amorphous InGaZnO4 of low density (5.53 g/cm³), Zn atom (bonded to 5 O; 3.06 Å from the defect) at interstitial H (charge +1; as a hydroxyl; nearest metals Zn at 2.3 Å, Ga at 2.4 Å, Zn at 2.8 Å, Zn at 2.9 Å and Zn at 3.1 Å); DFT (r2SCAN) (remark: such values missed their lab check; a learned potential made the glass); ⁶⁷Zn quadrupolar coupling constant C_Q: -17.0 MHz; asymmetry parameter of the nuclear quadrupole interaction: 0.33